According to r2SCAN on HSE06 geometries, the complex formed by an O vacancy and substitutional Y on the La site in hexagonal La2O3 (charge +1, spin 1/2, on the O site with 6 La at a mean 2.73 Å, about Cs symmetry) has a combined contribution of all lanthanum atoms to the net spin magnetisation of 0.62 electrons, a combined contribution of all oxygen atoms to the net spin magnetisation of 0.27 electrons and a combined contribution of all yttrium atoms to the net spin magnetisation of 0.10 electrons.
At the DD-PBE0 on HSE06 geometries level, the complex formed by substitutional Y on the Zr site and substitutional La on the Zr site in zircon (ZrSiO4) (charge 0, spin 1, about C1 symmetry) (remark: the defect's images may have set the spin's place) shows a combined contribution of all lanthanum atoms to the net spin magnetisation of 0.01 electrons, a combined contribution of all oxygen atoms to the net spin magnetisation of 2.05 electrons, a combined contribution of all silicon atoms to the net spin magnetisation of -0.03 electrons, a combined contribution of all yttrium atoms to the net spin magnetisation of 0.00 electrons and a combined contribution of all zirconium atoms to the net spin magnetisation of -0.03 electrons.
According to HSE06, the complex formed by substitutional Sc on the Zr site and substitutional La on the Zr site in monoclinic ZrO2 (charge -1, spin 1/2, about C1 symmetry) (remark: this charge is never the stable one) has a combined contribution of all lanthanum atoms to the net spin magnetisation of 0.02 electrons, a combined contribution of all oxygen atoms to the net spin magnetisation of 1.01 electrons, a combined contribution of all scandium atoms to the net spin magnetisation of -0.01 electrons and a combined contribution of all zirconium atoms to the net spin magnetisation of -0.02 electrons.